Computed values

When C14H10N2 (P2_1/c) (at p = 0.5 GPa) is calculated with rev-vdW-DF2, the calculated energy band gap is 2.51 eV.
We ran M06 on C3H12InN (R3m) and found that its calculated energy band gap is 6.41 eV.
When CrCuRb2Cl6 (P-3m1) (magnetic ordering: 120° spiral) is calculated with HSE, the calculated energy band gap is 2.21 eV.
When Rb2MoF6 (P-3m1) is calculated with HSE (remark: doubtful: the cells may be in different spin or electronic states, so their differences needn't come from the stated change), the calculated energy band gap is 1.85 eV.
We ran B1WC on C36H30N4 (P-1) (at 2 GPa) and found that its calculated energy band gap is 1.40 eV.
We ran r2SCAN+D3(BJ) on Ti2N2Se (P-3m1) and found that its calculated energy band gap is 0.00 eV.
When Mg4SSe2Te (C222) (+0.8% uniaxial strain along [001]) is calculated with HSE12s, the calculated energy band gap is 3.22 eV.
We ran r2SCAN+SOC on YC (Cmcm) and found that its calculated energy band gap is 0.00 eV.